DFT results

compound, space group, functional, result
La2Ir3PtSi4, P-4m2, r2SCAN, electric field gradient V_zz at La 7.21 ×10²¹ V/m²; asymmetry parameter η of the La EFG tensor 0.17; modulus of the lanthanum nuclear quadrupole coupling e²Qq/h 35.9 MHz; highest pure quadrupole resonance frequency of lanthanum 7.67 MHz
Tl2Cd3PuF12, R-3m, r2SCAN+U, electric field gradient V_zz at Tl 5.28 ×10²¹ V/m²; asymmetry parameter η of the Tl EFG tensor 0.00; electric field gradient V_zz at Cd 10.2 ×10²¹ V/m²; asymmetry parameter η of the Cd EFG tensor 0.87
TlBa2Cr2F11, I4/mmm, r2SCAN+U, electric field gradient V_zz at Cr 0.67 ×10²¹ V/m²; asymmetry parameter η of the Cr EFG tensor 0.00; modulus of the chromium nuclear quadrupole coupling e²Qq/h 2.44 MHz; highest pure quadrupole resonance frequency of chromium 1.22 MHz
La2Pd17, R-3m, r2SCAN, electric field gradient V_zz at La 4.13 ×10²¹ V/m²; asymmetry parameter η of the La EFG tensor 0.00; modulus of the lanthanum nuclear quadrupole coupling e²Qq/h 20.5 MHz; highest pure quadrupole resonance frequency of lanthanum 4.40 MHz
AuSbS, P2_13, r2SCAN, electric field gradient V_zz at Sb 16.6 ×10²¹ V/m²; asymmetry parameter η of the Sb EFG tensor 0.00; modulus of the antimony nuclear quadrupole coupling e²Qq/h 217 MHz; highest pure quadrupole resonance frequency of antimony 65.2 MHz; electric field gradient V_zz at S 5.61 ×10²¹ V/m²; asymmetry parameter η of the S EFG tensor 0.00
Hf(Se2O5)(SeO4), Cc, r2SCAN, electric field gradient V_zz at Hf -6.73 ×10²¹ V/m²; asymmetry parameter η of the Hf EFG tensor 0.88; modulus of the hafnium nuclear quadrupole coupling e²Qq/h 548 MHz; highest pure quadrupole resonance frequency of hafnium 108 MHz
Sc2Rh5SiB2, P4/mbm, r2SCAN, electric field gradient V_zz at B -0.39 ×10²¹ V/m²; asymmetry parameter η of the B EFG tensor 0.12; modulus of the boron nuclear quadrupole coupling e²Qq/h 0.381 MHz; highest pure quadrupole resonance frequency of boron 0.191 MHz
MgAg2, Cmcm, r2SCAN, electric field gradient V_zz at Mg 0.08 ×10²¹ V/m²; asymmetry parameter η of the Mg EFG tensor 0.10; modulus of the magnesium nuclear quadrupole coupling e²Qq/h 0.372 MHz; highest pure quadrupole resonance frequency of magnesium 0.111 MHz; electric field gradient V_zz at Ag -0.84 ×10²¹ V/m²; asymmetry parameter η of the Ag EFG tensor 0.94
ordered WTe0.5Se1.5, Pm, r2SCAN+rVV10, electric field gradient V_zz at Te 42.7 ×10²¹ V/m²; asymmetry parameter η of the Te EFG tensor 0.69
Pb2TeO5, C2/c, r2SCAN, electric field gradient V_zz at Pb 13.5 ×10²¹ V/m²; asymmetry parameter η of the Pb EFG tensor 0.13; electric field gradient V_zz at Te 20.1 ×10²¹ V/m²; asymmetry parameter η of the Te EFG tensor 0.14
TaFeCo, Imma, r2SCAN, electric field gradient V_zz at Ta -2.80 ×10²¹ V/m²; asymmetry parameter η of the Ta EFG tensor 0.53; modulus of the tantalum nuclear quadrupole coupling e²Qq/h 214 MHz; highest pure quadrupole resonance frequency of tantalum 44.6 MHz; electric field gradient V_zz at Fe -3.48 ×10²¹ V/m²; asymmetry parameter η of the Fe EFG tensor 0.58
Ti2NiAs, P2_1/m, r2SCAN, electric field gradient V_zz at Ni -3.69 ×10²¹ V/m²; asymmetry parameter η of the Ni EFG tensor 0.04; modulus of the nickel nuclear quadrupole coupling e²Qq/h 14.5 MHz; highest pure quadrupole resonance frequency of nickel 7.24 MHz; electric field gradient V_zz at As 1.39 ×10²¹ V/m²; asymmetry parameter η of the As EFG tensor 0.32
Mg6PdGa3, P2_1/m, r2SCAN, electric field gradient V_zz at Pd 2.05 ×10²¹ V/m²; asymmetry parameter η of the Pd EFG tensor 0.06; modulus of the palladium nuclear quadrupole coupling e²Qq/h 32.8 MHz; highest pure quadrupole resonance frequency of palladium 9.83 MHz
CaPdGa11, C2/m, r2SCAN, electric field gradient V_zz at Ca 1.98 ×10²¹ V/m²; asymmetry parameter η of the Ca EFG tensor 0.14; modulus of the calcium nuclear quadrupole coupling e²Qq/h 1.96 MHz; highest pure quadrupole resonance frequency of calcium 0.418 MHz
Zr4Rh3Pd, Pm, r2SCAN, electric field gradient V_zz at Pd -5.42 ×10²¹ V/m²; asymmetry parameter η of the Pd EFG tensor 0.50; modulus of the palladium nuclear quadrupole coupling e²Qq/h 86.5 MHz; highest pure quadrupole resonance frequency of palladium 24.8 MHz
Mg2RuH6, Fm-3m, r2SCAN, electric field gradient V_zz at Mg 0.00 ×10²¹ V/m²; electric field gradient V_zz at Ru 0.00 ×10²¹ V/m²; electric field gradient V_zz at H 1.01 ×10²¹ V/m²; asymmetry parameter η of the H EFG tensor 0.00; modulus of the hydrogen nuclear quadrupole coupling e²Qq/h 0.070 MHz; highest pure quadrupole resonance frequency of hydrogen 0.052 MHz
C10H13BiI2O2, C2/c, r2SCAN+rVV10, electric field gradient V_zz at Bi -137 ×10²¹ V/m²; asymmetry parameter η of the Bi EFG tensor 0.75; modulus of the bismuth nuclear quadrupole coupling e²Qq/h 1398 MHz; highest pure quadrupole resonance frequency of bismuth 222 MHz; electric field gradient V_zz at O -18.2 ×10²¹ V/m²; asymmetry parameter η of the O EFG tensor 0.69
MnCl3F4, P-1, r2SCAN+rVV10, electric field gradient V_zz at Mn 2.23 ×10²¹ V/m²; asymmetry parameter η of the Mn EFG tensor 0.48; modulus of the manganese nuclear quadrupole coupling e²Qq/h 17.8 MHz; highest pure quadrupole resonance frequency of manganese 5.12 MHz
NaLiTeCl6, P-31c, r2SCAN+rVV10, electric field gradient V_zz at Na -0.073 ×10²¹ V/m²; asymmetry parameter η of the Na EFG tensor 0.00; modulus of the sodium nuclear quadrupole coupling e²Qq/h 0.182 MHz; highest pure quadrupole resonance frequency of sodium 0.091 MHz; electric field gradient V_zz at Li 0.00 ×10²¹ V/m²; electric field gradient V_zz at Te -0.176 ×10²¹ V/m²
Hf2GaGe3, Amm2, r2SCAN, electric field gradient V_zz at Ga -6.22 ×10²¹ V/m²; asymmetry parameter η of the Ga EFG tensor 0.03; modulus of the gallium nuclear quadrupole coupling e²Qq/h 25.7 MHz; highest pure quadrupole resonance frequency of gallium 12.9 MHz
La2ZnBi4, P-4m2, r2SCAN+rVV10, electric field gradient V_zz at La -3.29 ×10²¹ V/m²; asymmetry parameter η of the La EFG tensor 0.74; modulus of the lanthanum nuclear quadrupole coupling e²Qq/h 16.4 MHz; highest pure quadrupole resonance frequency of lanthanum 3.30 MHz; electric field gradient V_zz at Zn 1.45 ×10²¹ V/m²; asymmetry parameter η of the Zn EFG tensor 0.00
Cu2SiTe4, I-42m, r2SCAN+rVV10, electric field gradient V_zz at Te 33.0 ×10²¹ V/m²; asymmetry parameter η of the Te EFG tensor 0.05
ScRh2Pt, P4/mmm, r2SCAN, electric field gradient V_zz at Sc 0.34 ×10²¹ V/m²; asymmetry parameter η of the Sc EFG tensor 0.00; modulus of the scandium nuclear quadrupole coupling e²Qq/h 1.81 MHz; highest pure quadrupole resonance frequency of scandium 0.387 MHz; electric field gradient V_zz at Rh -4.44 ×10²¹ V/m²; asymmetry parameter η of the Rh EFG tensor 0.44
DyRhIn, P-62m, r2SCAN, electric field gradient V_zz at In -2.48 ×10²¹ V/m²; asymmetry parameter η of the In EFG tensor 0.47; modulus of the indium nuclear quadrupole coupling e²Qq/h 46.3 MHz; highest pure quadrupole resonance frequency of indium 7.58 MHz
cubic double perovskite Cs2BiCuBr6, -, r2SCAN+rVV10, electric field gradient V_zz at Cs 0.00 ×10²¹ V/m²; electric field gradient V_zz at Bi 0.00 ×10²¹ V/m²; electric field gradient V_zz at Cu 0.00 ×10²¹ V/m²; electric field gradient V_zz at Br 29.3 ×10²¹ V/m²; asymmetry parameter η of the Br EFG tensor 0.00; modulus of the bromine nuclear quadrupole coupling e²Qq/h 218 MHz
La2Co2In, Cmmm, r2SCAN, electric field gradient V_zz at La -6.61 ×10²¹ V/m²; asymmetry parameter η of the La EFG tensor 0.41; modulus of the lanthanum nuclear quadrupole coupling e²Qq/h 32.9 MHz; highest pure quadrupole resonance frequency of lanthanum 6.93 MHz; electric field gradient V_zz at Co -2.22 ×10²¹ V/m²; asymmetry parameter η of the Co EFG tensor 0.41
Y3Ag2Ga3, Cmcm, r2SCAN, electric field gradient V_zz at Ag 7.16 ×10²¹ V/m²; asymmetry parameter η of the Ag EFG tensor 0.14
U4Tc7Si6, Im-3m, r2SCAN, electric field gradient V_zz at Si 0.66 ×10²¹ V/m²; asymmetry parameter η of the Si EFG tensor 0.00
BeSiAsP, Cc, r2SCAN, electric field gradient V_zz at As -17.0 ×10²¹ V/m²; asymmetry parameter η of the As EFG tensor 0.70; modulus of the arsenic nuclear quadrupole coupling e²Qq/h 128 MHz; highest pure quadrupole resonance frequency of arsenic 69.1 MHz; electric field gradient V_zz at P -6.68 ×10²¹ V/m²; asymmetry parameter η of the P EFG tensor 0.81
CrCo3P4, Pm, r2SCAN, electric field gradient V_zz at Cr 5.24 ×10²¹ V/m²; asymmetry parameter η of the Cr EFG tensor 0.63; modulus of the chromium nuclear quadrupole coupling e²Qq/h 19.0 MHz; highest pure quadrupole resonance frequency of chromium 10.1 MHz
Zr5Au3S, P63/mcm, r2SCAN, electric field gradient V_zz at S -2.70 ×10²¹ V/m²; asymmetry parameter η of the S EFG tensor 0.00; modulus of the sulfur nuclear quadrupole coupling e²Qq/h 4.54 MHz; highest pure quadrupole resonance frequency of sulfur 2.27 MHz
CaNi2GeN, Cmcm, r2SCAN, electric field gradient V_zz at N -1.93 ×10²¹ V/m²; asymmetry parameter η of the N EFG tensor 0.30; modulus of the nitrogen nuclear quadrupole coupling e²Qq/h 0.954 MHz; highest pure quadrupole resonance frequency of nitrogen 0.788 MHz